First-principles data

At the r²SCAN+rVV10 level, orthorhombic CoNbTe5 (Cmcm, #63) shows an elastic constant (C44) of 7.1 GPa, an elastic constant (C55) of 40.8 GPa and an elastic constant (C66) of 10.9 GPa.
According to r²SCAN, monoclinic U2VS6 (P2_1/c, #14) has a nearest neighbours (V–S) of 2.36 Å and a nearest neighbours (U–S) of 2.66 Å.
According to r²SCAN+rVV10, monoclinic GeOSe (P2_1/c, #14) has an electron effective mass of 0.34 m_e.
At the r²SCAN level, Ba2NiAsN (P4/mmm) shows a states at the Fermi level per eV per atom of its element (Ba 5d) of 0.12, a states at the Fermi level per eV per atom of its element (Ni 3d) of 0.58, a states at the Fermi level per eV per atom of its element (As 4s) of 0.009, a states at the Fermi level per eV per atom of its element (As 4p) of 0.33 and a states at the Fermi level per eV per atom of its element (N 2p) of 0.36.
At the HSE06 level, triclinic C24H30N6O6S2 (P-1, #2) shows a computed band gap of 2.85 eV.
At the r²SCAN+rVV10 level, triclinic Y7C2NI12 (P-1, #2) shows an electrons per atom (filled shells, I 5p) of 5.3 and a band centre from the valence band top (filled shells, I 5p) of -2.70 eV.
At the r²SCAN+rVV10 shifted to the HSE06 gap level, Na3Dy2AcTe6 (C2/m) shows a refractive index at 589 nm (perpendicular to the ab plane) of 2.70, a refractive index at 589 nm (along b) of 2.93 and a refractive index at 589 nm (along a) of 2.94.
At the r²SCAN+rVV10 shifted to the HSE06 gap level, triclinic C13H10ClNO3S (P-1, #2) shows a refractive index at long wavelengths of 1.80, an electronic permittivity of 3.23, a refractive index at 589 nm of 1.84, a birefringence at long wavelengths of 0.211, a birefringence at 589 nm of 0.233 and a Abbe number of 23.
At the r²SCAN level, tetragonal Hf3Pd12Al (P4/mmm, #123) shows a plasma frequency of 2.56 eV, a rms Fermi velocity of 6.06 ×10⁵ m/s, a resistivity times mean free path of 48.0 ×10⁻¹⁶ Ω m², a lowest plasma frequency of 1.58 eV, a highest plasma frequency of 2.93 eV and a resistivity times mean free path along best axis of 36.4 ×10⁻¹⁶ Ω m².
According to r²SCAN, orthorhombic Mg3Ga4Al (Pmma, #51) has a colour CIELAB (L*) of 93, a colour CIELAB (a*) of 2, a colour CIELAB (b*) of 0.00 and a colour CIELAB (C*) of 2.
At the HSE06 level, triclinic Li3AsO4·8H2O (P1, #1) shows a computed band gap of 6.47 eV.
At the r²SCAN+rVV10 level, monoclinic Ag2SnTe3 (Cc, #9) shows a band centre from the valence band top (filled shells, Te 5s) of -11.50 eV, an electrons per atom (filled shells, Te 5p) of 4.5 and a band centre from the valence band top (filled shells, Te 5p) of -2.89 eV.
According to HSE06, KS2F9 (P-1) has a computed least direct gap of 5.59 eV and a computed band gap with spin-orbit coupling of 5.57 eV.
According to HSE06, In2TiTa2Se6 (C2/m) has a computed band gap with spin-orbit coupling of 0.00 eV.
At the r²SCAN level, tetragonal Ti4Ga5Al (P4/m, #83) (remark: metallic, and in good metals electrons carry most of the heat) shows a bulk over shear modulus of 1.47, a longitudinal sound speed of 6.12 km/s, a transverse sound speed of 3.66 km/s, a mean sound speed of 4.05 km/s, a Debye temperature of 484 K and a minimum lattice thermal conductivity of 1.2 W/(m K).
At the r²SCAN+rVV10 level, monoclinic C12H6N2O2S2 (P2_1/c, #14) shows a gap slope with pressure of -71.4 meV/GPa, a computed gap slope with log volume of 1.08 eV, a computed least direct gap slope with log volume of 1.07 eV and a hydrostatic bulk modulus of 15.1 GPa.